{"compound": "V", "space_group": "Im-3m", "system": "(110) surface, 16.7 Å film", "method": "PBEsol", "mean nearest-neighbour distance [Å]": 2.508, "distance between the top and bottom atomic planes of the slab [Å]": 14.39, "minimum nearest-neighbour distance [Å]": 2.464}
{"compound": "strontium hydride", "system": "slab model of the (111) surface, about 10 Å thick", "method": "HSE06", "computed direct band gap [eV]": 3.829}
{"compound": "YH3O3", "space_group": "P63", "system": "substitutional Sc on the Y site, 1 in 4", "method": "PBE", "computed widest band gap in the vicinity of the Fermi level [eV]": 4.171, "computed E_gap (HOMO-LUMO) [eV]": 4.171}
{"compound": "antiperovskite InSc3C", "space_group": "Pm-3m", "method": "optB88-vdW", "electronic DOS in a window of about ±0.4 eV centered on the Fermi energy [states/eV per atom]": 0.308}
{"compound": "Ge2SeTe", "space_group": "Cm", "system": "under -1% of biaxial strain in the (010) plane ({11-20} on the underlying hexagonal axes)", "method": "PBEsol", "unit-cell parameter a [Å]": 7.115, "b-axis length [Å]": 4.057, "lattice parameter c [Å]": 6.908}
{"compound": "Sr2HfTiO6", "space_group": "Fm-3m", "method": "PBEsol", "formation energy [eV/atom]": -3.3}
{"compound": "RuAl", "space_group": "P4/mmm", "system": "under -2.4% of biaxial strain in the (001) plane", "method": "PBE", "electronic DOS in a window of about ±0.4 eV centered on the Fermi energy [states/eV per atom]": 0.705}
{"compound": "zinc-blende tin carbide", "method": "optB88-vdW", "arithmetic mean of the Voigt and Reuss shear moduli [GPa]": 90.37, "polycrystalline Young's modulus (Hill) [GPa]": 214.9, "elastic stiffness constant C11 [GPa]": 194.5, "elastic stiffness constant C12 [GPa]": 75.50, "elastic stiffness constant C44 [GPa]": 119.6, "highest Γ-point phonon frequency of the simulation cell [1/cm]": 610.3}
{"compound": "AlTi3O6", "space_group": "R3", "method": "MACE-MPA-0 (machine-learned potential)", "mean atomic volume [Å³ per atom]": 10}
{"compound": "rock-salt TiN", "space_group": "Fm-3m", "system": "(001) surface, 12.6 Å film", "method": "RPBE", "remark": "doubtful: it includes the strain energy of another functional's geometry", "surface energy σ [J/m²]": 0.9}
{"compound": "Ga2SeS", "space_group": "P3m1", "system": "sheet, 3 layers", "method": "PBEsol+D3(BJ)", "cleavage energy [J/m²]": 0.5}
{"compound": "Sn2HfS5Se", "space_group": "P3m1", "system": "substitutional P on the Se site, 1 in 4", "method": "r²SCAN+D3(BJ)", "unit-cell parameter a [Å]": 3.660, "lattice parameter c [Å]": 18.05, "average bond length at the dopant site (3 nearest neighbors) [Å]": 2.615, "volume change per atom [%]": -0.456}